First-principles data

At the r2SCAN level, the Cu-Be compound CuBe (Pm-3m) (tensile axis ∥ [111], all other σ_ij = 0) (remark: past the first instability in r2SCAN) shows a shortest Cu–Be bond length at peak stress among bonds present in the unstrained crystal of 2.3 angstrom, a max. Cu-Be interatomic distance at max. stress (zero-strain neighbor list) of 2.89 angstrom, a minimum Cu–Cu distance at maximum stress among atoms that are neighbors in the unstrained crystal of 2.84 angstrom, a length of the longest original Cu–Cu bond at the stress maximum of 2.84 angstrom, a minimum Be–Be distance at maximum stress among atoms that are neighbors in the unstrained crystal of 2.84 angstrom and a length of the longest original Be–Be bond at the stress maximum of 2.84 angstrom.